First-principles data

With r²SCAN, we obtain for oxygen-vacancy–fluorine complex near the interface of an amorphous Al$_{2}$O$_{3}$ film on amorphous In$_{3}$GaZn$_{2}$O$_{8}$ (a-In$_{3}$GaZn$_{2}$O$_{8}$ side of interface 2, d = 6.7 Å) (remark: one site in one model; the defect moves or rebonds away from this site; a lower structure may be missing; includes a wider rearrangement of the stack; its depth differs with its charge; not checked against measurements) a passivation reaction energy referenced to F$_{2}$ molecules, with the Fermi level at mid-gap of amorphous In$_{3}$GaZn$_{2}$O$_{8}$ (negative = exothermic) of -2.79 eV and an energy of reaction for passivation from HF with 1/2 H$_{2}$ given off, Fermi energy at midgap of amorphous In$_{3}$GaZn$_{2}$O$_{8}$ (negative = exothermic) of 0.03 eV.
With HISS, we obtain for C on Si's site with added F near the interface of nitrided SiO2 on the polar faces of 4H-SiC (3.2 Å into the 4H-SiC from interface 1, the Si face, (0001), of 4H-SiC against nitrided SiO2) (remark: one site in one model; not checked against measurements) a reaction energy of defect passivation against molecular F$_{2}$, with the Fermi level half the band gap above the 4H-SiC valence band edge (positive if endothermic, negative if exothermic) of -1.13 eV and a passivation energy ΔE$_{pass}$ with HF as precursor and 1/2 H$_{2}$ as by-product (negative = exothermic), E$_{F}$ at midgap of 4H-SiC of 1.92 eV.
Calculations on a near-interface Si dangling bond (back bonds to two Si, one O) with F added, Hf$_{0.5}$Zr$_{0.5}$O$_{2}$/SiO$_{2}$ on Si(001) (distance from interface 4 0.5 Å, within Si, underside (001) face adjoining SiO$_{2}$) with HISS (remark: one site in one model; the site was built around H, so may be tight; a lower structure may be missing; not checked against measurements) yield an energy of passivation with F$_{2}$ molecules as the source or sink of atoms (E$_{F}$ midway between the Si VBM and CBM, negative if exothermic) of -5.70 eV and an energy change on passivation by HF, giving off 1/2 H$_{2}$, with the Fermi level at the centre of the silicon band gap (negative if energy is released) of -2.66 eV.
Calculations on an O vacancy with added 2 F near the interface of monoclinic HfO2(001) on amorphous SiO2 (2.5 Å into the monoclinic HfO2 from interface 1) with HSE06 (remark: one site in one model; not checked against measurements) yield a passivation reaction energy (negative if exothermic) exchanging atoms with F2 molecules (Fermi level at mid-gap of monoclinic HfO2) of -8.08 eV and a passivation reaction energy (negative if exothermic) from 2 HF, releasing H2 (Fermi level at mid-gap of monoclinic HfO2) of -2.27 eV.